## SiH3Br adsorbed on Si-terminated TiSi(210) (axes b < c < a)
optB88-vdW//rev-vdW-DF2 results
remark: the same calculation in rev-vdW-DF2 missed its lab check on binding energies
adsorption Gibbs free energy ΔG_ads(T, p) at T = 200 °C and p = 10 Pa, harmonic approximation: -0.24 eV
adsorption Gibbs free energy ΔG_ads(T, p) at T = 300 °C and p = 10 Pa, harmonic approximation: 0.01 eV
adsorption Gibbs free energy ΔG_ads(T, p) at T = 400 °C and p = 10 Pa, harmonic approximation: 0.27 eV

## the reaction CCH2CH2CCCH2CHC* → CCH2CH2CCCHCHC* + H* on Ir(111)
RPBE//rev-vdW-DF2 results
activation energy (E_a) relative to the adsorbed reactant state: 1.12 eV

## the gas-phase dissociative electron attachment e⁻ + Mn(MeCp)(CO)2 → Mn(MeCp)(CO)⁻ + CO
r2SCAN-D4//ωB97X-D3(BJ) results
remark: not checked against measurements; a ground state's spin is unsure
thermodynamic energy threshold E_thr at 0 K: 0.87 eV

## m-hafnium(IV) oxide, C_{O}–H_{i} complex, charge +1, on the O site with 3 Hf at 2.04 to 2.14 Å, atom: O with 1 C at 1.53 Å and 3 Hf at 2.15 to 2.21 Å, 1.5 Å from the defect
PBEsol ΔSCF on r2SCAN geometries results
remark: such values missed their lab check
ΔE_B(O 1s) relative to the same site in the perfect lattice: 1.84 eV
O 1s core-level binding energy shift relative to the average over O sites in the perfect crystal: 1.61 eV

## amorphous SiO2 with 2.1 OSiMe3 and 2.1 OH per nm², O atom (in CH2O2; bonded to H and C; donating an H bond to O) of reacted HCOOH (turned into C2H5O2 (with CH3 from the slab, on Si)), surface coverage 0.69 nm⁻²
PBEsol ΔSCF on r2SCAN+rVV10 geometries results
remark: its lab check passed, but had no case like this; one small patch, and a learned potential made the glass; the surface is metastable, as it has a lower form; other products may be lower
O 1s BE (vs. E_vac of the adsorbate-free surface, one-point calibration to experiment): 537.38 eV
O 1s CLS relative to the substrate component: -0.16 eV

## C in an interstitial site of the Σ3 (112)[1-10] symmetric tilt boundary of CsCl-type NiAl, areal solute density 1.24 atoms/nm²
r2SCAN + Landauer transport results
remark: this method missed its lab check on pure metals' clean boundaries
ΔRA relative to the clean boundary: 0.088 fΩ m²
RA product: 0.378 fΩ m²
average electron reflection coefficient: 28.3 %
Landauer conductance per unit area: 0.7504 ×10¹⁵ S/m²

## [FeCl2(OH)(H2O)]⁻ dissolved in water, distorted tetrahedral, quintet
B3LYP-D4/C-PCM with no outer waters results
max. harmonic vib. freq.: 3828 cm^-1

## α-aluminum(III) oxide (R-3c), Cu_{i}, charge +2, spin 1/2, about Ci symmetry, nucleus: Al with 6 O at 1.82 to 2.08 Å, 2.84 Å from the atom with the most spin, mean of 2 alike
DD-PBE0 on HSE06 geometries results
remark: the isotropic part lacks core polarization
a_iso(²⁷Al): -1.82 MHz
b(²⁷Al) = (A_∥ − A_iso)/2: 0.72 MHz

## the aqueous cleavage of the Sc-N bond of Sc(OH)2(H2O)-NHSc(OH)2(H2O) (a cluster model of ScN) by HF with H3O⁺, 3 further explicit waters, etchant at 1 mol/L, its parts already together, a path on which the metal first binds the new group
LC-ωPBE-D3(BJ)/SMD//B3LYP-D4 results
remark: this method missed its lab check; the change with temperature is unreliable; rough, as its top isn't a saddle; the metal has fewer neighbors than in many solids, so may react far more easily than its film; the metal may hold too few waters; ωB97M-V's barriers on metals are below measured ones; forms with a further bridge, which can be much lower, were left out
log10 of the reaction rate per bond in 1/s from the Eyring equation at 80 °C with the preassociated etchant complex at 1 M: 2.4

## isolated Ga⁰–Kr⁰ atom pair, pair potential normalized to the Coulomb repulsion of the bare nuclei, lowest electronic state obtained
scalar-relativistic r2SCAN results
remark: not checked against measurements
screening function at an interatomic distance of 0.6 Å: 0.0379
screening function at an interatomic distance of 0.7 Å: 0.0248
screening function at an interatomic distance of 0.8 Å: 0.0164
screening function at an interatomic distance of 0.9 Å: 0.0113
screening function at an interatomic distance of 1 Å: 0.00803
screening function at an interatomic distance of 1.1 Å: 0.00586

## gaseous IrF3(NH2)⁻, triplet, anion of: amidotrifluoroiridium
B2GP-PLYP-D3(BJ)//ωB97X-D3(BJ) results
remark: the singlet is spin-contaminated, so the true gap may differ much
electronic energy of the singlet state with respect to the triplet state: 0.25 eV

## polar orthorhombic (Pca21) Hf0.5Zr0.5O2 with Si on 6.25% of the cation sites, (001) film at -3% biaxial strain, one quasi-random Hf15Zr15Si2O64 cell
r2SCAN+rVV10 results
cell volume normalized per cation site: 32.18 Å^3
d_polar, anion average, referenced to fluorite sites: 0.280 Å
σ_∥ (mean in-plane stress, tensile positive): -11.0 GPa

## alpha-WB (I41/amd), r2SCAN structure
HSE06 results
G/A (ballistic) across (001): 0.545 ×10¹⁵ S/m²
G/A (ballistic) across (100): 0.771 ×10¹⁵ S/m²
G/A (ballistic) across (110): 0.747 ×10¹⁵ S/m²
G/A (ballistic) across (101): 0.766 ×10¹⁵ S/m²
G/A (ballistic) across (111): 0.745 ×10¹⁵ S/m²

## amorphous In-Ga-Zn oxide (In:Ga:Zn = 3:1:1), O atom (bonded to 3 In and 1 Zn at 1.93 to 2.24 Å), defect-free, quenched sample 2
r²SCAN results
remark: such values missed their lab check; a learned potential made the glass
¹⁷O QCC (C_Q): 3.57 MHz
quadrupole asymmetry parameter η: 0.41

## Al-doped polar orthorhombic ZrO2 (Pca2₁) with Al on 6.25% of cation sites and charge-compensating vacancies on 1.56% of O sites, ε = 0% (biaxial), (001) film, Zr30Al2O63 SQS supercell, uniform P reversal, oxygen moving across the cation planes via a Pbcm structure
LDA results
remark: not checked against measurements
ferroelectric switching barrier: 126.3 meV per formula unit
ΔE(reversed − initial), same dopant site occupancy: 15.1 meV per formula unit
P_s along c (ΔP/2): 71.9 μC/cm²

## self-trapped holes (peroxide, charge state +2) in amorphous Ga-Zn-O (Ga:Zn = 5:1), charge +2, as a peroxide ion, with O bonded to Ga at 1.88 Å, and O bonded to Ga at 1.87 Å, Ga at 1.89 Å
r²SCAN results
remark: a learned potential made the glass
oxygen–oxygen bond length: 1.475 Å
harmonic frequency of the defect's highest localized mode with the host clamped: 897 cm^-1
average net Bader charge on that O: -0.70 e

## gas-phase reaction Mo(NtBu)2(OtBu)2 → Mo(NtBu)2(OtBu) + OtBu
ωB97M-V//PBE0-D3(BJ) results
remark: not checked against measurements
BDE_298: 386.7 kJ mol⁻¹
free energy change ΔG for the reaction at 298 K, 1 bar: 318 kJ mol⁻¹
free energy change ΔG for the reaction at 500 K, 1 bar: 269 kJ mol⁻¹
free energy change ΔG for the reaction at 700 K, 1 bar: 220 kJ mol⁻¹

## isolated Fe⁰–Lu⁰ atom pair, lowest electronic state found, unrestricted calculation
scalar-relativistic Hartree-Fock results
remark: unlike r2SCAN's
net number of unpaired electrons at 1.5 Å: 3
net number of unpaired electrons at 1.6 Å: 3
net number of unpaired electrons at 1.8 Å: 3
net number of unpaired electrons at 2 Å: 3

## amorphous TiO2 with 4.1 OH per nm², reaction O-[C3H9Si]* + MoCl5 → O-MoCl4* + [C3H9Si]Cl at a full inhibitor layer of (dimethylamino)trimethylsilane (bound by SiMe3(NMe2) + H* → SiC3H9* + C2H7N; 3.4 per nm²), less one molecule per cell,, 1.46 nm² cell
rev-vdW-DF2//r2SCAN+rVV10 results
remark: not checked against measurements; from a constrained structure, not a true saddle; one patch of a glass that a learned potential made; the true top may be higher
TS energy relative to separated reactants: -0.55 eV
transition-state energy relative to the adsorbed state: 0.19 eV

## amorphous Si2N2O functionalized with NH2 at 1.7/nm², OH at 3.4/nm² and NH at 3.4/nm², reaction O-H* + Hf(NMe2)4 → O-Hf(NMe2)3* + HNMe2 (with further changes of bonds; Hf(NMe2)4 = tetrakis(dimethylamido)hafnium), surface cell area 1.18 nm²
ωB97M-V//r2SCAN+rVV10 results
remark: r2SCAN+rVV10 missed its lab check on barriers; its edge-sharing tetrahedra may be unusually reactive; one patch of a glass that a learned potential made; the slab has a lower form
TS energy relative to separated reactants: -1.70 eV
highest barrier measured from an on-path minimum: 0.19 eV

## 3C-carborundum (F-43m), N_{C}–H_{i} complex, energetically preferred configuration in each charge state
HSE06 results
remark: the pair may not be bound; not checked against measurements
ΔE_form at ε_vol = -1.5% (hydrostatic), q = +2, E_F at VBM: -12 meV
ΔE_form at ε_vol = +1.5% (hydrostatic), q = +2, E_F at VBM: 10 meV
change in defect formation energy at -2% biaxial strain in the (001) plane, most favorable orientation, charge state +2, Fermi level at the VBM: 113 meV
change in defect formation energy at +2% biaxial strain in the (001) plane, most favorable orientation, charge state +2, Fermi level at the VBM: 255 meV
change in defect formation energy at -1% strain under uniaxial stress along [110] for charge state +2, most favorable orientation, Fermi level at the VBM: 109 meV
change in defect formation energy at +1% strain under uniaxial stress along [110] for charge state +2, most favorable orientation, Fermi level at the VBM: 50 meV

## In_2/AlN(10-10) (clean surface), most favorable adsorption geometry found, cluster unreacted with the surface
PBEsol results
remark: the same calculation in r2SCAN+rVV10 missed its lab check
energy per atom to break the cluster up completely into isolated adatoms on the surface: 0.23 eV
reaction energy for cluster(N) → cluster(N−1) + isolated adatom, all adsorbed: 0.46 eV
binding energy per atom relative to free atoms (positive = bound): 2.28 eV

## bare Si(001) slab with the (2×1) reconstruction, band of the antisymmetric Si-H stretch of SiH3 bonded to Si (2 modes per cell) at the reacting site after the step SiH4(g) → SiH3* + H* (at the two atoms of one dimer (bare Si and bare Si)), 2.4 nm² surface cell
PBEsol results
remark: not checked against measurements; the product may have lower forms; rough, from few k-points
in-plane infrared intensity I_x + I_y per cell: 140 km/mol

## rutile TiO2 with 1 Zr for Ti in 8 formula units, (101) film clamped to the lattice of SnO2, space group P1, the ideal rutile cell's axes
PBEsol results
remark: not checked against measurements; for one orientation of the dopants; undoped rutile TiO2 comes out much too soft; includes local shifts around the defects
site-averaged Ti polar displacement δ_a: 0.033 Å
average b-axis polar displacement of titanium atoms: 0.034 Å
mean Ti polar displacement along the c axis: 0.011 Å